Calculated properties

When Cd substituting for Ag (next to 6 Ag and 6 Pd) in tetragonal Pd₄Ag₅ (I4/mmm) (sublattice concentration 1/15) is calculated with N12 (remark: doubtful: it includes the strain energy of another functional's geometry), the substitution energy E_sub is -0.78 eV.
We ran r2SCAN on monoclinic BaHfAs₂ (C2/m) and found that its bulk modulus is 69 GPa.